Simulation summary

Compound; Case; Method; Remark; Result
wurtzite AlN; C_N defect, charge 0, spin 1/2, about Cs symmetry, nucleus: Al with 4 N at 1.89 to 1.92 Å, 4.79 Å from the atom with the most spin; DD-PBE0 on HSE06 geometries; -; "aluminum-27 nuclear quadrupole coupling eQV_zz/h 3.02 MHz; spin-up minus spin-down electron count in the atom's Voronoi cell 0.005 electrons"
Ti–ligand bond breaking in Ti(HN(CH3)2)(NH2)* to produce Ti(NH2)* + HN(CH3)2* on the N/Ti-terminated TiN(100) slab; -; rev-vdW-DF2; this method puts whole depositions too far uphill; surface reaction energy ΔE, each adsorbate in its own cell 0.41 eV